Simulation summary

[BLYP] CNTa2 (space group #187): density of states N(E) averaged over approximately EF ± 0.2 eV = 0.538 states/eV per atom, Fermi-surface average of vF = 3.778 10⁵ m/s
[revPBE] GeSe8V3, atomically thin sheet, +4.8% biaxial strain in its plane: WF = 5.45 eV
[GGA-PBEsol] FeCo2Ni (space group P4/mmm), +1.2% biaxial strain in the (001) plane: density of states N(E) averaged over approximately EF ± 0.2 eV = 1.124 states/eV per atom, Fermi-surface average of vF = 2.853 10⁵ m/s, spin polarisation of the electronic states near the Fermi level = -63.16 %, largest local spin magnetic moment μ_spin = 2.391 Bohr magnetons, E_strained − E_unstrained = 2.607 meV atom⁻¹, avg. in-plane stress (+ = tension) = 3.410 GPa
[GGA-PBEsol] AlCu2O4Sc (space group #12), -1% uniaxial strain along [010] (remark: doubtful): reciprocal of the direction-averaged inverse hole effective mass = 0.995 m₀
[PET-MAD-S 1.6 (machine-learned potential)] GaInO3 (space group #8), +2% uniaxial strain along [010]: E_strained − E_unstrained = 3.155 meV atom⁻¹, stress along the uniaxial loading direction (positive for tension) = 4.233 GPa
[LDA (VWN)] CNZr2 (space group #47) (remark: doubtful: it includes the strain energy of another functional's geometry): total energy with respect to the C2/m-ordered phase = -2.234 meV atom⁻¹
[DFT-LDA] ordered Sc0.75Al0.25N (space group #12) (remark: doubtful: the gap is so narrow that the bands may be inverted): reciprocal of the direction-averaged inverse hole effective mass = 0.397 m₀
[SevenNet-l3i5 (machine-learned potential)] CaNb2O6Sr (space group #123): lowest optical phonon frequency at Γ (imaginary shown as negative) = -140.0 cm^-1
[r2SCAN meta-GGA] NaYFe6O8 (space group R-3): largest local spin magnetic moment μ_spin = 3.610 Bohr magnetons
[GGA-PBEsol] InN5Sc3Y (space group #44): computed lowest direct bandgap = 0.779 eV
[BLYP] cubic perovskite potassium trifluoromanganate: largest local spin magnetic moment μ_spin = 4.458 Bohr magnetons [expt.: ordered moment 5 μB (perovskite, for Mn)]
[PET-OMAD-S+D3(BJ) (machine-learned potential)] AlB6Sb7 (space group #8), +2.4% uniaxial strain along [100]: V/N = 18.8 Å³ per atom